Calculations on C on O's site (in the electrode's outer plane; nearest its centre are C at 0.0 Å, N at 1.4 Å and Ti at 2.1 Å) in a stack of amorphous HfO2 sandwiched between TiN(001) electrodes with 5.2 additional O atoms/nm² with PBEsol on r2SCAN geometries (remark: atoms' shifts narrowly missed their lab check; one small model of the interface; the stack has a lower, rebuilt form; includes a wider rearrangement of the stack; atoms move off their sites) yield an initial-state O 1s binding-energy shift caused by the defect (one atom 2.8 Å from the defect's centre, the lower in value of 2 sorts there) of -0.19 eV, an initial-state O 1s binding-energy shift caused by the defect (one atom 2.8 Å from the defect's centre, the higher in value of 2 sorts there) of -0.04 eV, an initial-state N 1s binding-energy shift caused by the defect (mean over 2 atoms 3.0 Å from the defect's centre, the 4th highest in value of 4 sorts there) of -0.06 eV, an initial-state N 1s binding-energy shift caused by the defect (one atom 3.0 Å from the defect's centre, the 3rd highest in value of 4 sorts there) of -0.01 eV, an initial-state N 1s binding-energy shift caused by the defect (mean over 3 atoms 3.0 Å from the defect's centre, the 2nd highest in value of 4 sorts there) of 0.07 eV and an initial-state N 1s binding-energy shift caused by the defect (one atom 3.0 Å from the defect's centre, the highest in value of 4 sorts there) of 0.27 eV.

Calculations on a C dangling bond (backed by three Si, a C adatom over a second-layer C) (charge 0; spin moment 1 μB; 0.4 Å into the amorphous SiO2 from the interface at the Si face (0001) of 4H-SiC; nearest its centre are C at 0.0 Å, Si at 2.0 Å and Si at 2.0 Å) in a stack of polar-face SiO2/4H-SiC interface model 2 with PBEsol on HSE06 geometries (remark: atoms' shifts narrowly missed their lab check; one small model of the interface) yield an initial-state O 1s binding-energy shift caused by the defect (one atom 3.5 Å from the defect's centre, the higher in value of 2 sorts there) of -0.03 eV, an initial-state C 1s binding-energy shift caused by the defect (mean over 6 atoms 3.5 Å from the defect's centre) of 0.02 eV, an initial-state O 1s binding-energy shift caused by the defect (one atom 3.6 Å from the defect's centre, the lower in value of 2 sorts there) of -0.15 eV and an initial-state O 1s binding-energy shift caused by the defect (one atom 3.6 Å from the defect's centre, the higher in value of 2 sorts there) of -0.02 eV.